Calculations on the (100) surface of spinel nickel germanate with band alignment (HSE06, as a correction to r2SCAN+U) (remark: about 0.9 eV less on a face of like energy) yield a HSE06 hole injection barrier from GaAs of 2.96 eV.
With band alignment (HSE06, as a correction to r2SCAN), we obtain for the (011) surface of Ta3AgO8 (space group Ibam, orthorhombic) (remark: about 1.1 eV less on a face of like energy) a HSE06 hole injection barrier from GaAs of 2.85 eV.